DFT results

Task: estimate the r2SCAN+rVV10 result for HfO2–TiO2 glass (60 mol% HfO2, 40 mol% TiO2) (remark: a learned potential made the glass).
Answer: ε∞ 4.80 and zero-frequency dielectric constant 22.4

Q: What does r2SCAN+rVV10 give for HfO0.84N0.77 glass (remark: a learned potential made the glass)?
A: The ε∞ is 6.05 and the zero-frequency dielectric constant is 26.9.

Q: What does r2SCAN+rVV10 give for Ga2O3–SiO2–In2O3–ZnO glass (46.6 mol% Ga2O3, 36.6 mol% SiO2, 6.1 mol% In2O3, 10.7 mol% ZnO) (remark: a learned potential made the glass)?
A: The ε∞ is 3.17 and the zero-frequency dielectric constant is 9.00.

Q: What does r2SCAN+rVV10 give for BaO–Al2O3–HfO2 glass (43.6 mol% BaO, 21.2 mol% Al2O3, 35.2 mol% HfO2) (remark: a learned potential made the glass)?
A: The ε∞ is 3.31 and the zero-frequency dielectric constant is 12.8.

Q: What does r2SCAN+rVV10 give for Ge44Te21Se35 glass (at.%) (remark: a learned potential made the glass)?
A: The ε∞ is 12.8 and the zero-frequency dielectric constant is 23.8.

Q: What does r2SCAN+rVV10 give for TiO2–Al2O3 glass (90.7 mol% TiO2, 9.3 mol% Al2O3) (remark: a learned potential made the glass)?
A: The ε∞ is 5.23 and the zero-frequency dielectric constant is 25.4.

Q: What does r2SCAN+rVV10 give for As27Se73 glass (at.%) (remark: a learned potential made the glass)?
A: The ε∞ is 7.89 and the zero-frequency dielectric constant is 12.6.

Q: What does r2SCAN+rVV10 give for ZnO–SnO2–In2O3 glass (68.1 mol% ZnO, 23.8 mol% SnO2, 8.1 mol% In2O3) (remark: a learned potential made the glass)?
A: The ε∞ is 4.32 and the zero-frequency dielectric constant is 14.0.

Q: What does r2SCAN+rVV10 give for H49Si51 glass (1.983 g/cc) (remark: a learned potential made the glass)?
A: The ε∞ is 8.86 and the zero-frequency dielectric constant is 10.8.

Task: estimate the r2SCAN+rVV10 result for Nb2O5–Ta2O5–TeO2 glass (22.2 mol% Nb2O5, 4.4 mol% Ta2O5, 73.4 mol% TeO2) (remark: a learned potential made the glass).
Answer: ε∞ 4.71 and zero-frequency dielectric constant 28.7

Task: estimate the r2SCAN+rVV10 result for ZnO–SiO2 glass (75 mol% ZnO, 25 mol% SiO2) (remark: a learned potential made the glass).
Answer: ε∞ 3.34 and zero-frequency dielectric constant 10.4

Q: What does r2SCAN+rVV10 give for SiO2–Al2O3–GeO2 glass (62.8 mol% SiO2, 16.3 mol% Al2O3, 20.9 mol% GeO2) (remark: a learned potential made the glass)?
A: The ε∞ is 2.37 and the zero-frequency dielectric constant is 4.94.

Task: estimate the r2SCAN+rVV10 result for ZnO–Al2O3–In2O3 glass (88.9 mol% ZnO, 8.3 mol% Al2O3, 2.8 mol% In2O3) (remark: a learned potential made the glass).
Answer: ε∞ 3.93 and zero-frequency dielectric constant 12.1

Q: What does r2SCAN+rVV10 give for Al2O3–SiO2–GeO2–La2O3 glass (31.2 mol% Al2O3, 34.7 mol% SiO2, 26.4 mol% GeO2, 7.6 mol% La2O3) (remark: a learned potential made the glass)?
A: The ε∞ is 2.81 and the zero-frequency dielectric constant is 9.44.

Task: estimate the r2SCAN+rVV10 result for SiO2–B2O3 glass (76.5 mol% SiO2, 23.5 mol% B2O3) (remark: a learned potential made the glass).
Answer: ε∞ 2.13 and zero-frequency dielectric constant 3.59

Q: What does r2SCAN+rVV10 give for 9.2Na2O·10.9K2O·12.3BaO·8.1Al2O3·2.4SiO2·57.2P2O5 glass (remark: a learned potential made the glass)?
A: The ε∞ is 2.31 and the zero-frequency dielectric constant is 6.16.